DFT results

ScZrCu2As3(01-15) (R3m) | r2SCAN | surface energy 0.65 J m⁻²
PaTaC2(103) (Pnma) | r2SCAN | surface energy 2.65 J m⁻²